According to HSE06@PBE, magnesium metasilicate in C2/m, monoclinic has a calculated widest band gap in the vicinity of the Fermi level of 6.314 eV and a calculated E_LUMO − E_HOMO of 6.314 eV. In the lab, MgSiO3 (enstatite, Pbca) shows a band gap of 8.8 eV (300 K, normal-incidence specular reflectance).
At the r²SCAN level, Ca2CrMoO8 in I-4m2, tetragonal (remark: doubtful) shows an alloy formation enthalpy from the I41/amd parent compounds CaCrO4 and CaMoO4 of -0.405 meV/atom.
At the PBE+D2 level, a two-dimensional crystal of 1T-cobalt ditelluride (N = 2 layers) shows a DOS within ~0.2 eV of E_F of 0.618 states/eV per atom.
According to HSE06@PBE, a (010)-oriented surface of demicheleite-(I) (bismuth sulfoiodide) (8.3 Å thick layer) has an IP of 6.6 eV. Experiment gives BiSI (Pnma) an ionisation energy of 6.1 eV (approximate, BiOI contamination on sample surface).
According to Tersoff (force field), a (110)-oriented surface of zinc-blende ZnO (8.1 Å thick layer) has a γ_surf of 0.6 J/m2.
According to GGA-PBE, the (11-20) surface of MgZn3S2Te2 in P3m1 (4.2 Å film) has an average nearest-neighbour interatomic distance of 2.407 Å, a slab thickness between the outermost nuclei of 2.864 Å and a minimum nearest-neighbour distance of 2.273 Å.
At the LDA level, beta-germanium nitride shows a calculated widest band gap in the vicinity of the Fermi level of 2.755 eV and a calculated E_LUMO − E_HOMO of 2.755 eV.
At the LDA level, a two-dimensional crystal of 1T-hafnium disulfide (N = 3 layers) shows an IP of 6.5 eV.